{"formula": "AgAsO₃(110) slab", "sg": "C2/m, no. 12", "case": "12.2 Å film", "xc": "HISS", "computed energy band gap [eV]": 3.10}
{"formula": "CrFe₂Rh₃ intermetallic", "sg": "Cmmm, no. 65", "xc": "PBEsol+DMFT", "computed energy band gap [eV]": 0.00}
{"formula": "Mg₃CdZn₂Te₃S₃", "sg": "Pm, no. 6", "xc": "DD-r2SCANH", "computed energy band gap [eV]": 2.25}
{"formula": "Ti₃SiO(110) slab", "sg": "Cmcm, no. 63", "case": "11.9 Å film", "xc": "DFT-r2SCAN", "computed energy band gap [eV]": 0.00}
{"formula": "ordered CdS₀.₆Te₀.₄(100) slab", "sg": "Imm2, no. 44", "case": "6.5 Å film", "xc": "DFT-r2SCAN", "computed energy band gap [eV]": 2.06, "expt.": "CdS0.6Te0.4 (alloy): optical gap 1.54 eV (film, direct allowed transition, Tauc plot)"}
{"formula": "Cr₂InCl₆ (chromium indium chloride)", "sg": "P-31m, no. 162", "xc": "DFT-r2SCAN", "computed energy band gap [eV]": 0.00}
{"formula": "Mg₁₃Mn intermetallic", "sg": "C2/m, no. 12", "case": "(110) surface plane, 14.2 Å film", "xc": "DFT-HSE06", "remark": "not the ground state", "computed energy band gap [eV]": 0.00}
{"formula": "NaCuZrTe₃ (sodium copper zirconium telluride)", "sg": "Pnma, no. 62", "case": "(001) surface plane, 10.8 Å film", "xc": "DFT-HSE06", "computed energy band gap [eV]": 0.89}
{"formula": "La₂AuGe (lanthanum gold germanide)", "sg": "Fm-3m, no. 225", "xc": "DFT-HSE06", "computed energy band gap [eV]": 0.00}
{"formula": "Zr6Fe7", "sg": "R-3m", "case": "(10-11) surface, 12.7 Å film", "xc": "DFT-PBEsol", "computed energy band gap [eV]": 0.00}
{"formula": "Na₃Sr₃AsPSb", "sg": "P-6, no. 174", "xc": "DFT-HSE06", "computed energy band gap [eV]": 1.47}
{"formula": "Li₂Cu₂TiS₄ (lithium copper titanium sulfide)", "sg": "I-42m, no. 121", "xc": "DFT-HSE06", "computed energy band gap [eV]": 2.72}